{"compound": "BaCu3O4", "space_group": "No. 65", "system": "point defect Co(Cu) (site 2 of 2), substituted fraction x = 1/12", "method": "PBEsol", "remark": "doubtful", "substitutional energy [eV]": -0.34}
{"compound": "MgO8Zn7", "space_group": "No. 119", "system": "point defect Cu(Zn) (site 2 of 2), substituted fraction x = 1/14", "method": "r2SCAN", "net spin magnetic moment per cell [μB]": 0.999, "largest atomic spin magnetic moment [μB]": 0.655, "median of the energy distribution of optical transitions [eV]": 6.618}